Calculated properties

When monoclinic NbInO4 is calculated with optB86b-vdW, the elastic stiffness c33 is 271 GPa, the elastic stiffness c44 is 66.4 GPa and the elastic stiffness c66 is 57.4 GPa.